First-principles data

Q: What does RPBE on r2SCAN geometries give for dissolved Bi in TaC (Fm-3m) (rich limits set by the pure elements or spontaneous vacancies, ignoring other compounds) (remark: the same calculation in r2SCAN missed its lab check; this route is in doubt)?
A: The equilibrium Ea for Ta-vacancy-assisted diffusion from the ground-state site, Ta-rich is 7.12 eV and the equilibrium activation energy for diffusion by the Ta vacancy mechanism, relative to its most stable site (C-rich limit) is 6.70 eV.